Calculated properties

CrAlLa6O2 (space group No. 225) | DFT (PBEsol) (remark: doubtful: two programs disagree under PBEsol) | density of states N(E) averaged over approximately EF ± 0.4 eV: 0.907 states/eV per atom | Young's modulus (Voigt–Reuss–Hill average): 85.25 GPa | largest single-site spin moment (m_max): 3.655 Bohr magnetons | energy of mixing ΔE_mix (reference states: La3AlO and La3CrO, both in space group Pm-3m): 14.85 meV/atom | ν (Hill average): 0.294 | vL (polycrystal): 4.206 km s⁻¹
Ga4NiRh3Ca2 (space group No. 115), neutral Ga-on-Rh antisite defect (Ga_Rh) (4-fold site), 30-atom cell | DFT (PBEsol) | density of states N(E) averaged over approximately EF ± 0.4 eV: 0.479 states/eV per atom
RuBaP (space group No. 129) | r2SCAN meta-GGA | density of states N(E) averaged over approximately EF ± 0.4 eV: 0.560 states/eV per atom | Hill shear modulus: 20.17 GPa | Young's modulus (Voigt–Reuss–Hill average): 51.59 GPa | elastic tensor component C11: 129.8 GPa | elastic tensor component C12: 34.81 GPa | elastic tensor component C13: 12.38 GPa
Al3RhRu2 (space group No. 164), neutral vacant Ru site (Va_Ru), 36-atom cell | HSE06 hybrid DFT | density of states N(E) averaged over approximately EF ± 0.4 eV: 0.256 states/eV per atom
Ir2TaTi (space group No. 123) | r²SCAN-L | density of states N(E) averaged over approximately EF ± 0.4 eV: 0.586 states/eV per atom
Co2FeSi (space group Fm-3m), Li substituting for Fe, 1 in 8 | r²SCAN-L | density of states N(E) averaged over approximately EF ± 0.4 eV: 0.491 states/eV per atom | total spin magnetic moment of the cell: 40.72 Bohr magnetons | largest single-site spin moment (m_max): 2.906 Bohr magnetons
Zn4Pd4La3 (space group No. 12) | BEEF-vdW | density of states N(E) averaged over approximately EF ± 0.4 eV: 0.562 states/eV per atom
GaTi2N (space group No. 194) | SG4 | density of states N(E) averaged over approximately EF ± 0.4 eV: 0.435 states/eV per atom